First-principles data

r²SCAN+rVV10 predicts that the tantalum bismuth phosphide Ta7BiP in Pmmn has a ρ of 14.69 g/cc, an energy above the lowest-energy combination of other phases of 74 meV per atom, a cohesive energy Ec of 7.40 eV per atom and a DOS at EF of 0.62 per eV per atom.

r²SCAN predicts that the calcium scandium molybdenum oxide Ca3ScMoO6 in R-3c has a ρ of 4.27 g/cc, an energy above the lowest-energy combination of other phases of 124 meV per atom and a cohesive energy Ec of 5.98 eV per atom.

r²SCAN gives SrW5Si3 in Imma a ρ of 11.24 g/cc, an energy above the lowest-energy combination of other phases of 81 meV per atom, a cohesive energy Ec of 6.33 eV per atom and a DOS at EF of 0.45 per eV per atom.

r²SCAN+rVV10 predicts that Al2O2(CO3) in Pbam has a ρ of 3.33 g/cc, an energy above the lowest-energy combination of other phases of 158 meV per atom and a cohesive energy Ec of 6.15 eV per atom.

r²SCAN gives the hafnium titanium boride Hf5Ti2B2 in P2_1/m a ρ of 10.90 g/cc, an energy above the lowest-energy combination of other phases of 19 meV per atom, a cohesive energy Ec of 6.33 eV per atom and a DOS at EF of 0.58 per eV per atom.

r²SCAN+rVV10 gives HfP2Se6 in C2 a ρ of 4.84 g/cc and a cohesive energy Ec of 3.92 eV per atom.

r²SCAN+U gives the nickel rhodium tantalum oxide Ni4RhTaO8 in Immm a ρ of 7.08 g/cc and an energy above the lowest-energy combination of other phases of 132 meV per atom.

GGA-PBEsol gives the lutetium iron carbide LuFeC in P4_2/mmc a ρ of 9.67 g/cc, an energy above the lowest-energy combination of other phases of 18 meV per atom and a DOS at EF of 1.06 per eV per atom.

r²SCAN+U gives the manganese scandium aluminum oxide MnScAlO4 in R3m a ρ of 4.06 g/cc and an energy above the lowest-energy combination of other phases of 45 meV per atom.

r²SCAN+U predicts that rock-salt CoO in Fm-3m has a ρ of 6.43 g/cc and an energy above the lowest-energy combination of other phases of -68 meV per atom. In the lab, it shows a density of 6.45 g/cm³ (fcc).

r²SCAN+U gives CaAgCoF6 in P212121 a ρ of 4.37 g/cc and an energy above the lowest-energy combination of other phases of 32 meV per atom.

r²SCAN+D4 gives C6H4N6Se2 in P-1 a ρ of 2.60 g/cc, an energy above the lowest-energy combination of other phases of 280 meV per atom and a DOS at EF of 0.10 per eV per atom.

r²SCAN+rVV10 predicts that the lanthanum aluminum selenide La2AlSe5 in P1 has a ρ of 5.53 g/cc, an energy above the lowest-energy combination of other phases of 38 meV per atom and a cohesive energy Ec of 5.00 eV per atom.

r²SCAN+rVV10 predicts that the magnesium gold indium sulfide MgAuInS2 in P2_1/m has a ρ of 6.47 g/cc, an energy above the lowest-energy combination of other phases of 54 meV per atom, a cohesive energy Ec of 3.82 eV per atom and a DOS at EF of 0.08 per eV per atom.

r²SCAN predicts that BaLaSn2N3 in C2/m has a ρ of 6.25 g/cc, an energy above the lowest-energy combination of other phases of 102 meV per atom and a cohesive energy Ec of 4.48 eV per atom.

r²SCAN gives ScSi2O6 in P3 a ρ of 2.63 g/cc, an energy above the lowest-energy combination of other phases of 89 meV per atom and a cohesive energy Ec of 6.40 eV per atom.

r²SCAN predicts that Zr6MnRu3Al2O2 in P4mm has a ρ of 7.50 g/cc, an energy above the lowest-energy combination of other phases of 142 meV per atom, a cohesive energy Ec of 6.09 eV per atom and a DOS at EF of 0.34 per eV per atom.

r²SCAN gives BaTa3Zn5 in P-3m1 a ρ of 8.70 g/cc, an energy above the lowest-energy combination of other phases of 40 meV per atom, a cohesive energy Ec of 3.83 eV per atom and a DOS at EF of 0.49 per eV per atom.

r²SCAN gives the zirconium vanadium silicide Zr2VSi in P4/n a ρ of 5.98 g/cc, an energy above the lowest-energy combination of other phases of 46 meV per atom, a cohesive energy Ec of 5.75 eV per atom and a DOS at EF of 0.58 per eV per atom.

r²SCAN predicts that the Rh-Cd-Zn compound Rh2CdZn in Fm-3m has a ρ of 10.72 g/cc, an energy above the lowest-energy combination of other phases of 79 meV per atom, a cohesive energy Ec of 3.57 eV per atom and a DOS at EF of 0.54 per eV per atom.

r²SCAN+U predicts that the aluminum titanium oxide Al2Ti3O5 in P1 has a ρ of 4.57 g/cc, an energy above the lowest-energy combination of other phases of 140 meV per atom and a DOS at EF of 0.09 per eV per atom.

r²SCAN predicts that the copper tantalum oxide Cu3TaO4 in R-3 has a ρ of 7.24 g/cc, an energy above the lowest-energy combination of other phases of 99 meV per atom and a cohesive energy Ec of 5.42 eV per atom.

r²SCAN gives the aluminum carbide Al2C in P-3m1 a ρ of 2.79 g/cc, an energy above the lowest-energy combination of other phases of 58 meV per atom, a cohesive energy Ec of 5.05 eV per atom and a DOS at EF of 0.09 per eV per atom.

r²SCAN+rVV10 predicts that Ba3Ti3O6(BO3)2 in P31m (non-spin-polarized) has a ρ of 5.01 g/cc and a cohesive energy Ec of 6.69 eV per atom.